Simulation summary

Q: What does r2SCAN+D3(BJ) give for VMoS2Se2 (R3m) (-0.8% biaxial strain parallel to (0001))?
A: The net spin moment is 0.15 μ_B/atom.

Q: What does DFT (r2SCAN) give for Ba2CoZnO2S2 (P3m1)?
A: The net spin moment is 0.38 μ_B/atom.

Q: What does DFT (PBEsol) give for Sr3HfMn2O9 (P-3m1)?
A: The net spin moment is 0.00 μ_B/atom.

Q: What does DFT (r2SCAN) give for Ti2Cr2CN3 (Cmm2)?
A: The net spin moment is 0.00 μ_B/atom.

Task: estimate the DFT (r2SCAN) result for Ni2Fe2Co2Pd (Pm) (Pm ordered phase, 46% dissimilar pairs).
Answer: net spin moment 1.58 μ_B/atom

Q: What does DFT (PBE) give for V6Fe11B5 (C2/m)?
A: The net spin moment is 0.48 μ_B/atom.

Q: What does N12 give for BaRhSO6 (P312) (+0.75% shear strain between [0001] and [11-20])?
A: The net spin moment is 0.11 μ_B/atom.

Task: estimate the DFT (r2SCAN) result for Na2MnF6 (P-31m) (AFM, alternating (0001) planes).
Answer: net spin moment 0.00 μ_B/atom

Task: estimate the DFT (PBEsol) result for Zr2VN3 (Immm) (+1% uniaxial strain along [100]).
Answer: net spin moment 0.19 μ_B/atom

Task: estimate the BLYP result for Ru4IrCoSi2 (P-4m2).
Answer: net spin moment 0.16 μ_B/atom

Task: estimate the DFT-LDA result for CoPd5 (Cmmm).
Answer: net spin moment 0.62 μ_B/atom

Task: estimate the DFT (PBEsol) result for CrMg6 (Fm-3m) (remark: not the ground state).
Answer: net spin moment 0.50 μ_B/atom

Task: estimate the DFT (r2SCAN) result for Fe3PdNi12 (P4/mmm) (+1.5% shear, axes [001] and [110]).
Answer: net spin moment 1.10 μ_B/atom

Q: What does DFT (r2SCAN) give for La2CoN3 (Immm)?
A: The net spin moment is 0.35 μ_B/atom.

Task: estimate the hybrid DFT (HSE06) result for Co3CuAl4 (P3m1).
Answer: net spin moment 0.64 μ_B/atom

Task: estimate the DFT-LDA result for Mn5Co3PtNi (P4mm).
Answer: net spin moment 2.12 μ_B/atom

Q: What does DFT (r2SCAN) give for Co2RuNi2Al5 (P4mm)?
A: The net spin moment is 0.08 μ_B/atom.

Task: estimate the DFT (PBEsol) result for Ti3Pd2PtIn3 (P-62m) (+3.6% axial strain along [0001] at fixed cross-section).
Answer: net spin moment 0.13 μ_B/atom

Task: estimate the DFT (r2SCAN) result for B2 MnPd (biaxially strained by -3% in the (111) plane, cell otherwise fixed) (remark: not the ground state).
Answer: net spin moment 2.26 μ_B/atom

Task: estimate the HLE17 result for L12 AlCo3 (+1.5% biaxial strain parallel to (001)).
Answer: net spin moment 1.06 μ_B/atom

Q: What does PBEsol+U give for double perovskite Ba2NiWO6?
A: The net spin moment is 0.20 μ_B/atom.

Q: What does DFT (PBEsol) give for BaVCoP2 (I-4m2)?
A: The net spin moment is 0.09 μ_B/atom.

Q: What does hybrid DFT (HSE06) give for CuFeS2 (I-4) (+3% uniaxial strain along [001])?
A: The net spin moment is 0.00 μ_B/atom.

Task: estimate the DFT (PBEsol) result for CrFe5Al4 (P4/mmm) (remark: doubtful).
Answer: net spin moment 0.14 μ_B/atom

Task: estimate the TM result for Pt3Ir2Co5 (P3m1).
Answer: net spin moment 1.05 μ_B/atom

Task: estimate the HSE03 result for CaCo2As2 (I4/mmm).
Answer: net spin moment 0.36 μ_B/atom

Q: What does DFT (r2SCAN) give for MoCrSb4 (Cm) (+1.2% biaxial strain parallel to (001))?
A: The net spin moment is 0.00 μ_B/atom.

Q: What does DFT (r2SCAN) give for CrCoPt2 (P4/mmm) (+3% biaxial strain parallel to (001))?
A: The net spin moment is 1.38 μ_B/atom.

Q: What does DFT (r2SCAN) give for Fe2PtAu3Ir2 (Pmmm) (-1.6% biaxial strain parallel to (010))?
A: The net spin moment is 1.12 μ_B/atom.

Task: estimate the DFT (PBEsol) result for DyInCu3Au (R3m).
Answer: net spin moment 0.81 μ_B/atom

Task: estimate the TPSS result for MnZn6Ga6 (C2/m).
Answer: net spin moment 0.20 μ_B/atom

Q: What does rMS-RPBEl give for TmMn2Ge2 (I4/mmm) (+3% biaxial strain parallel to (110))?
A: The net spin moment is 1.22 μ_B/atom.